crystal	space group	functional	result
Cs2ZnCl2Br2	I4/mmm	PBEsol	G$_{H}$ 6.91 GPa; VRH-averaged elastic modulus E 18.26 GPa; elastic stiffness constant C$_{11}$ 30.67 GPa; elastic stiffness constant C$_{12}$ 12.05 GPa; elastic stiffness constant C$_{13}$ 9.68 GPa
Y3PBi2	P-3m1	MACE-MPA-0 (machine-learned potential)	G$_{H}$ 34.85 GPa; VRH-averaged elastic modulus E 87.68 GPa; elastic stiffness constant C$_{11}$ 99.65 GPa; elastic stiffness constant C$_{12}$ 30.76 GPa; elastic stiffness constant C$_{13}$ 46.92 GPa; elastic stiffness constant C$_{33}$ 95.69 GPa
Al3PAsSb	Cm	PET-OMat-S (machine-learned potential)	G$_{H}$ 37.08 GPa; VRH-averaged elastic modulus E 93.31 GPa; polycrystalline Poisson's ratio ν (Hill average) 0.258; empirical Vickers hardness estimate 5.600 GPa; longitudinal sound velocity v$_{l}$ (polycrystalline) 5.720 km s⁻¹; transverse elastic wave velocity in the polycrystal 3.266 km s⁻¹
CaPtGeSi$_{2}$	I4mm	PET-OMat-S (machine-learned potential)	G$_{H}$ 28.41 GPa; VRH-averaged elastic modulus E 77.27 GPa; elastic stiffness constant C$_{11}$ 112.6 GPa; elastic stiffness constant C$_{12}$ 74.98 GPa; elastic stiffness constant C$_{13}$ 77.84 GPa; elastic stiffness constant C$_{33}$ 149.4 GPa
Mg$_{4}$SnGe	P4/mmm	PBEsol	G$_{H}$ 33.30 GPa; VRH-averaged elastic modulus E 81.09 GPa; highest phonon frequency at q = 0 for the cell used in the calculation 310.2 cm⁻¹; mixing energy relative to Mg$_{2}$Ge and Mg$_{2}$Sn in the Fm-3m structure 14.89 meV atom⁻¹; polycrystalline Poisson's ratio ν (Hill average) 0.217; longitudinal sound velocity v$_{l}$ (polycrystalline) 5.202 km s⁻¹
BaZnAl3	I4mm	MACE-MPA-0 (machine-learned potential)	G$_{H}$ 33.49 GPa; VRH-averaged elastic modulus E 82.97 GPa; elastic stiffness constant C$_{11}$ 95.06 GPa; elastic stiffness constant C$_{12}$ 21.90 GPa; elastic stiffness constant C$_{13}$ 40.99 GPa; elastic stiffness constant C$_{33}$ 78.63 GPa
Pt$_{4}$S$_{7}$Te	R3m	PET-MAD-S 1.6 (machine-learned potential)	G$_{H}$ 22.84 GPa; VRH-averaged elastic modulus E 59.53 GPa; elastic stiffness constant C$_{11}$ 77.48 GPa; elastic stiffness constant C$_{12}$ 33.79 GPa; elastic stiffness constant C$_{13}$ 34.25 GPa; elastic stiffness constant C$_{33}$ 95.59 GPa
YZnP	P-6m2	SevenNet-0 (machine-learned potential)	G$_{H}$ 11.77 GPa; VRH-averaged elastic modulus E 33.54 GPa; elastic stiffness constant C$_{11}$ 92.63 GPa; elastic stiffness constant C$_{12}$ 84.09 GPa; elastic stiffness constant C$_{13}$ 48.84 GPa; elastic stiffness constant C$_{33}$ 116.5 GPa
TaSiC$_{2}$	P6$_{3}$mc	SevenNet-l3i5 (machine-learned potential)	G$_{H}$ 67.07 GPa; VRH-averaged elastic modulus E 179.3 GPa; elastic stiffness constant C$_{11}$ 305.2 GPa; elastic stiffness constant C$_{12}$ 123.8 GPa; elastic stiffness constant C$_{13}$ 123.3 GPa; elastic stiffness constant C$_{33}$ 294.4 GPa
lead metatantalate	C2/m	r2SCAN	G$_{H}$ 48.95 GPa; VRH-averaged elastic modulus E 126.7 GPa; polycrystalline Poisson's ratio ν (Hill average) 0.294; longitudinal sound velocity v$_{l}$ (polycrystalline) 4.509 km s⁻¹; transverse elastic wave velocity in the polycrystal 2.435 km s⁻¹
MgCuP	F-43m	PET-OMAD-S (machine-learned potential)	G$_{H}$ 43.03 GPa; VRH-averaged elastic modulus E 110.8 GPa; elastic stiffness constant C$_{11}$ 139.8 GPa; elastic stiffness constant C$_{12}$ 60.27 GPa; elastic stiffness constant C$_{44}$ 45.37 GPa; polycrystalline Poisson's ratio ν (Hill average) 0.287
Mg$_{2}$CdNd	Fm-3m	HSE12	G$_{H}$ 24.34 GPa; VRH-averaged elastic modulus E 67.49 GPa; elastic stiffness constant C$_{11}$ 120.5 GPa; elastic stiffness constant C$_{12}$ 88.20 GPa; elastic stiffness constant C$_{44}$ 32.03 GPa; highest phonon frequency at q = 0 for the cell used in the calculation 214.2 cm⁻¹
Rh$_{2}$Al$_{2}$Sn	P-3m1	PET-OMat-S (machine-learned potential)	G$_{H}$ 49.87 GPa; VRH-averaged elastic modulus E 133.2 GPa; elastic stiffness constant C$_{11}$ 206.9 GPa; elastic stiffness constant C$_{12}$ 93.73 GPa; elastic stiffness constant C$_{13}$ 98.08 GPa; elastic stiffness constant C$_{33}$ 217.3 GPa
K$_{2}$AuBi	Cmcm	PBEsol	G$_{H}$ 7.58 GPa; VRH-averaged elastic modulus E 19.76 GPa; polycrystalline Poisson's ratio ν (Hill average) 0.304; longitudinal sound velocity v$_{l}$ (polycrystalline) 2.142 km s⁻¹; transverse elastic wave velocity in the polycrystal 1.138 km s⁻¹
PtPbAsO$_{6}$	P312	MACE-MPA-0 (machine-learned potential)	G$_{H}$ 41.94 GPa; VRH-averaged elastic modulus E 105.6 GPa; elastic stiffness constant C$_{11}$ 197.6 GPa; elastic stiffness constant C$_{12}$ 81.19 GPa; elastic stiffness constant C$_{13}$ 31.43 GPa; elastic stiffness constant C$_{33}$ 74.04 GPa
CoNiGeSi	Pmn2$_{1}$	PBEsol	G$_{H}$ 77.49 GPa; VRH-averaged elastic modulus E 203.7 GPa; polycrystalline Poisson's ratio ν (Hill average) 0.314; longitudinal sound velocity v$_{l}$ (polycrystalline) 6.210 km s⁻¹; transverse elastic wave velocity in the polycrystal 3.232 km s⁻¹; Debye temperature from elastic constants 467.5 K